Calculated properties

HZO (HfZrO4) in Pc, no. 7, Co_Hf, polar orthorhombic phase, Hf and Zr in alternate (001) planes, charge -3, spin 1, about C1 symmetry, nucleus: O with 1 Zr at 2.01 Å, 1 Hf at 2.04 Å and 1 Co at 2.07 Å, 2.07 Å from the atom with the most spin; HSE06; ¹⁷O principal hyperfine coupling constant (smallest in magnitude): -9.81 MHz; ¹⁷O A-tensor eigenvalue of intermediate magnitude: -10.1 MHz; principal component of A(¹⁷O) with the largest absolute value: -14.5 MHz; core correction A1c to the ¹⁷O Fermi-contact hyperfine coupling: 0.37 MHz
HfO2 in Pca21, Ta on Hf's site next to Zr on Hf's site, charge 0, spin 1/2, about C1 symmetry, nucleus: O with 3 Hf at 2.12 to 2.24 Å and 1 Ta at 2.13 Å, 2.13 Å from the atom with the most spin; HSE06 (remark: the electron may be partly the host's own); ¹⁷O principal hyperfine coupling constant (smallest in magnitude): 4.64 MHz; ¹⁷O A-tensor eigenvalue of intermediate magnitude: 6.37 MHz; principal component of A(¹⁷O) with the largest absolute value: -7.86 MHz; core correction A1c to the ¹⁷O Fermi-contact hyperfine coupling: 1.84 MHz